Computed values

crystal & system & functional & remark & reaction energy for separately adsorbed reactants and products [eV] \\
\hline
the reaction Ru(tmm)(CO)3* + O* → Ru(CO)3* + CH2C(CH2)CH2O* on Ru(10-15) & tmm: trimethylenemethane & RPBE//rev-vdW-DF2 & this method puts whole depositions too far uphill & 0.07 \\